| Crystal | Space group | System | Theory | Result |
|---|---|---|---|---|
| Al5P2As3 | I-4m2 | at 1.5 GPa | DFT (PBEsol) | lowest q = 0 optical phonon frequency ν_opt (minus sign if imaginary) 73.45 1/cm; average electronic part of the relative permittivity 8.942; static refractive index n(0) averaged over directions 2.990 |
| Ta4Nb3 | P6/mmm | -3.6% biaxial strain in the (0001) plane | DFT (PBEsol) | lowest q = 0 optical phonon frequency ν_opt (minus sign if imaginary) 93.16 1/cm |
| Ti3P4 | Pnma | - | DFT (PBEsol) | lowest q = 0 optical phonon frequency ν_opt (minus sign if imaginary) 47.43 1/cm |
| YScC | P2/m | +1.6% uniaxial strain along [010] | hybrid DFT (HSE06) | lowest q = 0 optical phonon frequency ν_opt (minus sign if imaginary) 118.3 1/cm |
| TePBr | #156 | - | HSE06+D3(BJ) | lowest q = 0 optical phonon frequency ν_opt (minus sign if imaginary) 81.34 1/cm |
| ordered In0.75Ga0.25Se | #160 | - | r2SCAN+D3(BJ) | lowest q = 0 optical phonon frequency ν_opt (minus sign if imaginary) 17.37 1/cm |
| Pb2SiGe3 | Cm | at 2 GPa | DFT (r2SCAN) | lowest q = 0 optical phonon frequency ν_opt (minus sign if imaginary) 39.21 1/cm |
| MgGa2Ge | #123 | - | DFT (PBEsol) | lowest q = 0 optical phonon frequency ν_opt (minus sign if imaginary) 66.10 1/cm |